{"formula": "Rh2Cu2Zn3", "sg": "R-3m", "xc": "r2SCAN", "a-axis length [Å]": 4.149, "lattice parameter c [Å]": 18.15, "theoretical density [g/cm3]": 9.737, "mean distance to the closest neighbouring atom [Å]": 2.533, "shortest interatomic distance [Å]": 2.525}